1. LiPd2Tl in I4/mmm, no. 139, Cd(Tl) defect, on 1 of 8 sublattice sites: PBE lattice constant a 4.191 angstrom, cell parameter along the c axis 7.537 angstrom, average bond length at the dopant site (12 nearest neighbors) 2.847 angstrom, change in cell volume per atom -0.510 %
2. Sc2AlN3 in P-3m1, no. 164, Si(N) defect (next to 3 Al and 3 Sc), 3.7% Si-doped: PBEsol lattice constant a 3.122 angstrom, cell parameter along the c axis 7.495 angstrom, average bond length at the dopant site (6 nearest neighbors) 2.445 angstrom, change in cell volume per atom 3.034 %
3. Hf2Ti2C3N in R-3m, no. 166: PBEsol lattice constant a 3.148 angstrom, cell parameter along the c axis 30.50 angstrom
4. WMoS3Se in P3m1, no. 156, Ta(W) defect (site 1 of 2), on 1 of 6 sublattice sites: PBE+D3(BJ) lattice constant a 3.196 angstrom, cell parameter along the c axis 24.41 angstrom, average bond length at the dopant site (6 nearest neighbors) 2.494 angstrom, change in cell volume per atom 0.508 %
5. Ge3Si in P-4m2, Al substituting for Ge (next to 4 Ge), 1 in 24: PBE lattice constant a 4.020 angstrom, cell parameter along the c axis 5.699 angstrom, average bond length at the dopant site (4 nearest neighbors) 2.478 angstrom, change in cell volume per atom 0.181 %
6. YScInN3 in I4mm, no. 107: r2SCAN lattice constant a 3.329 angstrom, cell parameter along the c axis 14.05 angstrom
7. In7GaAs8 in Pm: LDA lattice constant a 7.329 angstrom, cell length b 4.233 angstrom, cell parameter along the c axis 14.04 angstrom, angle between the a and c axes of the conventional cell 100.0 deg
8. In3AlO6 in R3, no. 146, Ge(In) defect (site 3 of 3), 8.33% Ge-doped: r2SCAN lattice constant a 5.322 angstrom, cell parameter along the c axis 14.01 angstrom, average bond length at the dopant site (6 nearest neighbors) 1.968 angstrom, change in cell volume per atom -0.936 %
9. Ga5AlN6 in Cm, no. 8: PBEsol lattice constant a 11.68 angstrom, cell length b 3.170 angstrom, cell parameter along the c axis 7.529 angstrom
10. HfZrSi2O8 in I-4m2, no. 119: LDA lattice constant a 6.544 angstrom, cell parameter along the c axis 5.930 angstrom
11. Heusler Co2FeSi: PBE lattice constant a 5.619 angstrom, ρ 7.556 g/cm3, average nearest-neighbor distance 2.433 angstrom, closest atom–atom distance 2.433 angstrom [measured: a = 5.64 Å (bulk)]
12. GaScN2 in P-4m2, no. 115: PBE lattice constant a 3.345 angstrom, cell parameter along the c axis 4.717 angstrom
13. HfTiN in Cmmm, no. 65: PBE lattice constant a 7.036 angstrom, cell length b 7.544 angstrom, cell parameter along the c axis 3.152 angstrom, ρ 9.543 g/cm3, average nearest-neighbor distance 2.140 angstrom, closest atom–atom distance 2.108 angstrom
14. Cd2AsP3 in C2, no. 5: PBEsol lattice constant a 9.021 angstrom, cell length b 7.591 angstrom, cell parameter along the c axis 4.486 angstrom
15. SrCaH4 in P4/mmm, no. 123, O(H) defect, 6.25% O-doped: PBEsol lattice constant a 3.942 angstrom, cell parameter along the c axis 5.605 angstrom, average bond length at the dopant site (10 nearest neighbors) 2.658 angstrom, change in cell volume per atom -0.045 %
16. La3AgSiS7 in P6_3, no. 173, P(S) defect (site 1 of 3), 7.14% P-doped: PBE lattice constant a 10.50 angstrom, cell parameter along the c axis 5.855 angstrom, mean shortest interatomic distance from the doping site 2.181 angstrom, change in cell volume per atom 0.544 %
17. NbHf2S2Te4 in P3m1, no. 156, Se(S) defect (next to 3 Hf), on 1 of 8 sublattice sites: PBE+D3(BJ) lattice constant a 3.688 angstrom, cell parameter along the c axis 19.16 angstrom, average bond length at the dopant site (3 nearest neighbors) 2.648 angstrom, change in cell volume per atom 0.467 %
18. nevskite (BiSe) in P-3m1, Mo substituting for Bi (site 1 of 3), 1 in 18: rev-vdW-DF2 lattice constant a 4.212 angstrom, cell parameter along the c axis 22.83 angstrom, average bond length at the dopant site (3 nearest neighbors) 2.840 angstrom, change in cell volume per atom -2.190 %
19. Zn5S3Se2 in C2, no. 5: PBEsol lattice constant a 12.21 angstrom, cell length b 5.466 angstrom, cell parameter along the c axis 8.639 angstrom, ρ 4.729 g/cm3, average nearest-neighbor distance 2.343 angstrom, average distance from Se to its 4 nearest neighbors 2.430 angstrom
20. Ag3In in Cmmm, no. 65, Zn(Ag) defect (site 2 of 2), 1-in-24 doping, with +0.5% equibiaxial strain parallel to (110): PBEsol lattice constant a 5.814 angstrom, cell length b 5.881 angstrom, cell parameter along the c axis 4.159 angstrom, average bond length at the dopant site (12 nearest neighbors) 2.909 angstrom, change in cell volume per atom -0.157 %
21. Bi2InSbTe6 in Cm: PBE+D3(BJ) lattice constant a 20.11 angstrom, cell length b 4.337 angstrom, cell parameter along the c axis 7.480 angstrom, ρ 7.290 g/cm3, average nearest-neighbor distance 3.015 angstrom, angle between the a and c axes of the conventional cell 97.32 deg
22. ilmenite magnesium titanium trioxide: PBE lattice constant a 5.096 angstrom, cell parameter along the c axis 14.03 angstrom, ρ 3.793 g/cm3, average nearest-neighbor distance 1.911 angstrom, closest atom–atom distance 1.871 angstrom [measured: a = 5.054, c = 13.905 Å (geikielite, powder, 298 K, after cooling from 890 C, X-ray diffraction), density 3.85 g/cm³ (hexagonal, 298 K)]
23. NbW3Te8 in Pm, no. 6: PBE+D3(BJ) lattice constant a 6.364 angstrom, cell length b 3.505 angstrom, cell parameter along the c axis 13.29 angstrom
24. willemite-II trisilicon tetranitride in I-43d, no. 220, Ga(Si) defect, on 1 of 12 sublattice sites: LDA lattice constant a 6.469 angstrom, average bond length at the dopant site (4 nearest neighbors) 1.887 angstrom, change in cell volume per atom 1.995 %